[r2SCAN on r2SCAN+rVV10 geometries] free-standing (-111) slab of monoclinic (P21/c) HfO2 with 6 cation layers, with 2 H2O taken up on each face, doped with 1 Al for Hf and 1 interstitial H per 44 Å² cell, dopants in the outermost cation layer (remark: the same calculation in r2SCAN+rVV10 missed its lab check): segregation energy from the film's middle (negative if favorable) = -0.841 eV per Al
[r2SCAN+rVV10] free-standing (111) slab of monoclinic (P21/c) ZrO2 with 6 cation layers, bare surfaces, 1 Al_Zr paired with 1 H_i per 49 Å² of cell area, dopants in the cation layer just below the surface (remark: this method missed its lab check): segregation energy from the film's middle (negative if favorable) = -0.294 eV per Al
[r2SCAN on r2SCAN+rVV10 geometries] isolated slab of 6 cation layers cleaved from bulk rutile GeO2 (P42/mnm) along the (110) plane, 2×1 cell, bare faces, 2 aluminum in place of germanium and 1 oxygen vacancy per 36 Å² cell, dopants in the first cation layer from the surface (remark: the same calculation in r2SCAN+rVV10 missed its lab check): segregation energy from the film's middle (negative if favorable) = -0.484 eV per Al